NbZnLaPbO6 (R3, No. 146)
functional: SevenNet-0 (machine-learned potential)
lowest zone-center optical phonon frequency (negative if imaginary): 79.27 cm-1

GaAl2ScN4 (Pmm2, No. 25), in the unit cell of YAl2GaN4
functional: DFT (r2SCAN)
lowest zone-center optical phonon frequency (negative if imaginary): 163.7 cm-1
mean electronic dielectric constant ε_∞: 5.290
directionally averaged long-wavelength refractive index: 2.300

V6Mo3ZnSn2 (Immm)
functional: DFT (r2SCAN)
remark: doubtful
lowest zone-center optical phonon frequency (negative if imaginary): 88.72 cm-1

monoclinic Cu2GeS3 (Cc), +1.5% biaxial strain in the (010) plane
functional: DFT (r2SCAN)
lowest zone-center optical phonon frequency (negative if imaginary): 68.21 cm-1

InAg2Au3 (P-6m2, No. 187), [11-20]–[0001] shear strain: +2.25%
functional: DFT-PBEsol
lowest zone-center optical phonon frequency (negative if imaginary): 30.98 cm-1

V2TaSiC4 (P3m1, No. 156), (10-10) biaxial strain, ε = -2%
functional: DFT (r2SCAN)
lowest zone-center optical phonon frequency (negative if imaginary): 77.49 cm-1

Rh2Ta (Cmmm, No. 65), (001) biaxial strain, ε = -1.6%
functional: PET-OMAD-S (machine-learned potential)
lowest zone-center optical phonon frequency (negative if imaginary): 89.70 cm-1

ZrTi4N4 (I4/m, No. 87), (001) biaxial strain, ε = -1.5%
functional: MACE-MPA-0 (machine-learned potential)
lowest zone-center optical phonon frequency (negative if imaginary): 154.6 cm-1

Ag2Ga2STe3 (C2), at 3 GPa
functional: PET-MAD-S 1.6 (machine-learned potential)
lowest zone-center optical phonon frequency (negative if imaginary): 31.20 cm-1

AlIn3NAs3 (Cm, No. 8)
functional: MACE-MPA-0 (machine-learned potential)
lowest zone-center optical phonon frequency (negative if imaginary): 45.47 cm-1

Na4Au2PBi (Amm2, No. 38)
functional: HISS
lowest zone-center optical phonon frequency (negative if imaginary): 43.25 cm-1

Cd2HgZnSe4 (Cm), -0.8% biaxial strain in the (001) plane
functional: PET-OMat-S (machine-learned potential)
lowest zone-center optical phonon frequency (negative if imaginary): 25.57 cm-1